## Al(100) (Fm3̄m) grown on ScPd₃(100) (Pm3̄m), coincidence cell 4
r²SCAN+rVV10 results
ideal work of separation (W_sep): 3.95 J m⁻²
shortest film–substrate distance: 2.37 Å
contact potential difference Φ(Al) − Φ(ScPd₃): -0.383 eV